First-principles data

DFT-r2SCAN run on baddeleyite-type HfO2, Sr-vacancy pair (Sr_Hf–v_O), net charge -2, at the O lattice position having 3 Hf atoms 2.04 to 2.14 Å away (remark: such values missed their lab check, which had only other elements; the frozen core may make Hf's shifts 10 to 20% too large) finished: initial-state chemical shift of the hafnium 4f binding energy for one atom 2.6 Å from the centre of the defect, referenced to the perfect lattice = -0.90 eV, initial-state chemical shift of the hafnium 4f binding energy for one atom 2.8 Å from the centre of the defect, referenced to the perfect lattice = -0.62 eV, initial-state chemical shift of the hafnium 4f binding energy for one atom 3.8 Å from the centre of the defect, referenced to the perfect lattice = -0.42 eV